Within r2SCAN+D3(BJ)-ATM, a neutral missing S atom (VS) (site 1 of 4) in orthorhombic TiMo₃S₈ [Pmm2] (24-atom cell) is found to have a DOS within ~0.4 eV of E_F of 0.205 states/eV per atom.

Within PBEsol, Au substituting for Ta (12-fold site) in Ta3B2 [P4/mbm] (1 in 18) is found to have a DOS within ~0.4 eV of E_F of 0.296 states/eV per atom.